DFT results

Task: estimate the PBE+D3(BJ) result for a neutral O interstitial in W2S3Se (P3m1) (24-atom cell).
Answer: maximum host-atom displacement 1.414 Å

Q: What does DFT-PBE give for a neutral H interstitial in LaGaSc2O6 (R3) (40-atom cell)?
A: The maximum host-atom displacement is 0.253 Å.

Q: What does DFT-PBEsol give for the neutral H interstitial in Li₇Mg (P6̄m2, #187) (48-atom cell)?
A: The maximum host-atom displacement is 0.128 Å.

Q: What does r2SCAN+rVV10 give for a neutral Nb self-interstitial in NbW₂MoSe₈ (Pmm2, #25) (24-atom cell) (remark: doubtful: the cells may differ in a second way, such as a distortion that only some of them made, so their differences needn't come from the stated change)?
A: The maximum host-atom displacement is 1.005 Å.

Q: What does DFT-PBEsol give for a neutral O self-interstitial in CdZnO₂ (Pmn2₁, #31) (32-atom cell)?
A: The maximum host-atom displacement is 0.770 Å.

Task: estimate the DFT (r2SCAN) result for the neutral Li interstitial in Ge₃Si (P3m1, #156) (36-atom cell).
Answer: maximum host-atom displacement 0.062 Å

Task: estimate the DFT-PBE result for a neutral Cu interstitial in zinc-blende GaP (F-43m) (32-atom cell).
Answer: maximum host-atom displacement 0.047 Å

Task: estimate the DFT (r2SCAN) result for a neutral Sn self-interstitial in SnSi₃ (R3̄m, #166) (32-atom cell).
Answer: maximum host-atom displacement 2.317 Å

Q: What does DFT-PBEsol give for the neutral Li interstitial in trigonal elemental selenium (P3₂21, #154) (27-atom cell)?
A: The maximum host-atom displacement is 0.262 Å.

Q: What does DFT-PBEsol give for a neutral O interstitial in wurtzite CdTe (P63mc) (36-atom cell)?
A: The maximum host-atom displacement is 0.999 Å.

Task: estimate the DFT (r2SCAN) result for the neutral C vacancy in CSi₅ (P6̄m2, #187) (36-atom cell).
Answer: maximum host-atom displacement 1.582 Å

Q: What does DFT-PBE give for the neutral H interstitial in HfTiN₂ (P4/mmm, #123) (32-atom cell)?
A: The maximum host-atom displacement is 0.176 Å.

Task: estimate the DFT-PBE result for a neutral Sn interstitial in SnSi4C5 (R3m) (30-atom cell).
Answer: maximum host-atom displacement 1.490 Å

Q: What does DFT-PBE give for a neutral Sb self-interstitial in cubic sodium metaantimonate (Fd3̄m, #227) (40-atom cell)?
A: The maximum host-atom displacement is 2.383 Å.

Q: What does DFT-PBE give for a neutral In self-interstitial in In₂PAs (P3m1, #156) (32-atom cell)?
A: The maximum host-atom displacement is 0.267 Å.

Task: estimate the DFT-PBEsol result for a neutral O self-interstitial in Li₂TaNbO₆ (R3, #146) (40-atom cell).
Answer: maximum host-atom displacement 0.721 Å

Q: What does DFT-PBEsol give for a neutral H interstitial in Al2AsSb (R3m) (28-atom cell)?
A: The maximum host-atom displacement is 0.495 Å.

Task: estimate the DFT-PBEsol result for a neutral Si self-interstitial in WSiC₂ (P6₃mc, #186) (32-atom cell).
Answer: maximum host-atom displacement 0.192 Å

Task: estimate the DFT (r2SCAN) result for the neutral H interstitial in PdAu (R3̄m, #166) (32-atom cell).
Answer: maximum host-atom displacement 0.072 Å

Q: What does DFT-PBEsol give for a neutral Bi self-interstitial in Ge₂BiSbTe₅ (P1, #1) (36-atom cell)?
A: The maximum host-atom displacement is 0.412 Å.

Task: estimate the DFT-PBE result for the neutral C interstitial in platinum (I4/mmm, #139) (under -1% of biaxial strain in the (001) plane, 27-atom cell).
Answer: maximum host-atom displacement 0.075 Å

Q: What does DFT-PBEsol give for the neutral F interstitial in MgZnO₂ (P4/mmm, #123) (32-atom cell)?
A: The maximum host-atom displacement is 0.932 Å.

Task: estimate the DFT-PBEsol result for a neutral Al interstitial in In2GaAlN4 (P21) (32-atom cell).
Answer: maximum host-atom displacement 1.430 Å

Task: estimate the DFT-PBE result for a neutral Cl self-interstitial in LiAgCl₂ (Pmn2₁, #31) (under +0.5% of biaxial strain in the (001) plane, 32-atom cell).
Answer: maximum host-atom displacement 1.516 Å

Task: estimate the DFT (r2SCAN) result for the neutral H interstitial in In₄Te₅S (Cm, #8) (30-atom cell).
Answer: maximum host-atom displacement 0.362 Å

Q: What does DFT-PBE give for a neutral Al self-interstitial in Al₂NP (P3m1, #156) (36-atom cell)?
A: The maximum host-atom displacement is 1.123 Å.

Task: estimate the DFT-PBE result for the neutral H interstitial in HfZr₄C₂N₃ (Cm, #8) (30-atom cell).
Answer: maximum host-atom displacement 0.101 Å

Task: estimate the PBE+D3(BJ) result for a neutral P interstitial in P (Cmce) (24-atom cell).
Answer: maximum host-atom displacement 0.536 Å

Q: What does DFT (r2SCAN) give for a neutral C self-interstitial in YLuB₄C₄ (P4/m, #83) (40-atom cell)?
A: The maximum host-atom displacement is 0.758 Å.

Task: estimate the DFT-PBE result for a neutral P self-interstitial in In₄GaP₃As₂ (Cm, #8) (30-atom cell).
Answer: maximum host-atom displacement 0.786 Å

Task: estimate the DFT (r2SCAN) result for the neutral Cu interstitial in zinc-blende hafnium(IV) carbide (32-atom cell).
Answer: maximum host-atom displacement 0.117 Å

Task: estimate the DFT-PBE result for a neutral Ta interstitial in TaAsO5 (P4/nmm) (28-atom cell).
Answer: maximum host-atom displacement 1.222 Å